{"formula": "a single Ru adatom on Cu(100) under 1.5% of biaxial tension", "xc": "r2SCAN+rVV10", "shortest distance to an Cu atom at the most stable adsorption site [angstrom]": 2.43, "Δz from the clean surface's topmost atom, at the most stable binding site [angstrom]": 1.56, "atoms-in-molecules (AIM) charge at the lowest-energy site [e]": -0.04, "magnitude of the adatom's Hirshfeld magnetic moment (spin only) at the lowest-energy site [μ_B]": 2.24}